Calculated properties

Crystal & Case & Functional & Remark & Result \\
\hline
amorphous In-Ga-Zn-O (In:Ga:Zn = 2:1:1) & O atom (bonded to 2 In, 1 Ga and 1 Zn; 3.81 Å from the defect) at interstitial H (charge -1; as H on metal; nearest metals In at 1.8 Å, Ga at 2.6 Å, Zn at 2.7 Å, Zn at 2.7 Å and In at 2.7 Å) & LAK on r²SCAN geometries & such values missed their lab check; a learned potential made the glass; usually not the lowest form at this charge; includes a lasting rearrangement of the glass & NQCC C_Q for ¹⁷O 3.05 MHz \\
Ga-Zn-O in the amorphous phase (Ga:Zn at. ratio 5:1) & O atom (bonded to 3 Ga; 3.11 Å from the defect) at interstitial H (charge -1; as a hydroxyl; nearest metals Ga at 2.4 Å, Ga at 2.6 Å, Ga at 2.6 Å, Ga at 2.8 Å and Zn at 2.8 Å) & HSE06 on r²SCAN geometries & such values missed their lab check; a learned potential made the glass; it may ionize in a larger cell; metals trap two of the electrons, and in HSE06 such forms are almost never as stable as charge +1; includes a lasting rearrangement of the glass & NQCC C_Q for ¹⁷O 5.44 MHz \\
amorphous In2O3 & O atom (bonded to 3 In; to 4 In without the defect; 2.81 Å from the defect) at an O vacancy holding two H (charge +2; as one H on metal and a hydroxyl; the missing O was bonded to 4 In; nearest metals In at 2.0 Å, In at 2.3 Å, In at 2.4 Å, In at 3.0 Å and In at 3.7 Å) & HSE06 on r²SCAN geometries & such values missed their lab check; a learned potential made the glass & NQCC C_Q for ¹⁷O -3.58 MHz \\
amorphous In-Ga-Zn-O (In:Ga:Zn = 2:1:3) & O atom (bonded to 3 In and 1 Ga; 2.75 Å from the defect) at an O vacancy holding two H (charge 0; as two H on metals; the missing O was bonded to 1 In and 2 Zn; nearest metals Zn at 2.2 Å, In at 2.2 Å, Zn at 2.4 Å, In at 2.9 Å and Zn at 3.2 Å) & r²SCAN & such values missed their lab check; a learned potential made the glass; the sign means little, as η is near 1 & NQCC C_Q for ¹⁷O -2.98 MHz; η (EFG) 0.97 \\